According to r²SCAN+rVV10, the etch step *GaF + HF(g) → *GaF-F + H (on 1 P) (HF splitting its H-F bond; once the site has reacted with 1 HF) on bare GaP(110) (1.25 nm² cell) has a gallium-fluorine distance in the transition-state geometry, for the bond that forms of 2.04 angstrom, a fluorine-hydrogen distance in the transition-state geometry, for the bond that breaks of 1.39 angstrom and a lower bound on the barrier's imaginary frequency along the reaction coordinate at the transition state of 502 1/cm.